DFT results

We ran CHGNet 0.3.0 (machine-learned potential) on CaNi<sub>4</sub>O<sub>8</sub> (R-3m) (-2.4% biaxial strain in the (0001) plane) and found that its average volume per atom is 12 Å3/atom.